Crystal; Symmetry; System; Theory; Average DOS within approximately ±0.4 eV of the Fermi level [states/eV per atom]
orthorhombic Ca2IrO4 (calcium iridium oxide); Cmmm; neutral iridium-on-calcium antisite defect (Ir(Ca)), 28-atom supercell; DFT (LDA); 0.394